Computed values

Al(111) surface carrying 4.8 adsorbed iodine atoms per nm², with no termination before adsorption, reaction I(g) → I(surface), 0.83 nm² surface cell
functional: r2SCAN+rVV10
remark: this method missed its lab check
mean reaction energy (from zero up to this coverage): -2.51 eV

β-Si3N4(0001) terminated by 6.0 NH2 and 6.0 NH per nm², after substitution of 0.7 NH2 per nm² by Br, reaction NH2(surface) + 1/2 Br2(g) → Br(surface) + 1/2 N2(g) + H2(g), 1.50 nm² surface cell
functional: RPBE//r2SCAN+rVV10
remark: not checked against measurements
mean reaction energy (from zero up to this coverage): -0.08 eV

F-substituted a-Al2O3 (initially bare, 2.7 O nm⁻² replaced, 2 F for each), reaction O(surface) + 2 HF(g) → 2 F(surface) + H2O(g), 1.11 nm² surface cell
functional: rev-vdW-DF2//r2SCAN+rVV10
remark: not checked against measurements; a rebuilt layer, which a real surface needn't reach; one patch of a glass that a learned potential made; the slab may be too thin
mean reaction energy (from zero up to this coverage): -2.37 eV
mean reaction energy (from 0.9 per nm² up to this coverage): -2.10 eV

Cu(111) surface carrying 1.5 adsorbed fluorine atoms per nm², with no termination before adsorption, reaction 1/2 F2(g) → F(surface), 0.66 nm² surface cell
functional: rev-vdW-DF2//r2SCAN+rVV10
remark: r2SCAN+rVV10 missed its lab check
mean reaction energy (from zero up to this coverage): -2.81 eV

rearranged form of amorphous InGaZnO4 with OH, after replacing 6.9 OH per nm² by F, reaction OH(surface) + HF(g) → F(surface) + H2O(g), 1.16 nm² cell
functional: r2SCAN+rVV10
remark: not checked against measurements; one patch of a glass that a learned potential made
mean reaction energy (from zero up to this coverage): -0.14 eV
mean reaction energy (from 5.2 per nm² up to this coverage): 0.01 eV

initially unpassivated, dimerized germanium (100) in the buckled p(2×2) structure, after adsorbing 6.3 fluorine atoms per nm², reaction 1/2 F2(g) → F(surface), 1.28 nm² surface cell
functional: r2SCAN+rVV10
remark: this method missed its lab check on metals
mean reaction energy (from zero up to this coverage): -3.75 eV
mean reaction energy (from 4.7 per nm² up to this coverage): -3.69 eV

(010)-oriented α-phase MoO3 (initially adsorbate-free) with 2 F substituted per O removed, at 1.5 O removed per nm², reaction O(surface) + 2 HF(g) → 2 F(surface) + H2O(g), 1.29 nm² surface cell
functional: rev-vdW-DF2//r2SCAN+rVV10
remark: not checked against measurements; the slab may be too thin
mean reaction energy (from zero up to this coverage): -0.19 eV
mean reaction energy (from 0.8 per nm² up to this coverage): -0.53 eV

(2×1)-reconstructed Si(100) with OH/H-capped dimers (one of each per dimer, every OH on the same side of the row) after OH→Cl exchange of 1.7 per nm², reaction OH(surface) + 1/2 Cl2(g) → Cl(surface) + 1/2 O2(g) + 1/2 H2(g), 1.18 nm² surface cell
functional: RPBE//r2SCAN+rVV10
remark: r2SCAN+rVV10 missed its lab check on metals
mean reaction energy (from zero up to this coverage): 1.26 eV